Simulation summary

Formula; Space group; Case; Functional; Result
Mg2Ir2Zn3; C2/m; -; r2SCAN; "nearest neighbours (Ir–Zn) 2.58 Å; nearest neighbours (Zn–Zn) 2.58 Å; nearest neighbours (Mg–Ir) 2.73 Å"
Pt2SbS4; I41/a; -; HSE06; theoretical band gap 0.00 eV
ZrTaFeRu; P4mm; 99Ru Mössbauer spectroscopy; r2SCAN; "isomer shift against Ru metal (Ru) 0.02 mm/s; quadrupole coupling (Ru) 0.05 mm/s; field gradient Vzz (Ru) 0.62 ×10²¹ V/m²; field gradient's asymmetry (Ru) 0.00"
CeYAl2O6; Imm2; -; r2SCAN+U; magnetic moment 0.10 μB/atom